First-principles data

Task: estimate the Stillinger-Weber (force field) result for 4H-ZnS (space group P63mc, hexagonal) (under uniaxial strain of +0.8% in the [0001] direction).
Answer: elastic strain energy 0.254 meV/atom and tension-positive uniaxial stress 0.507 GPa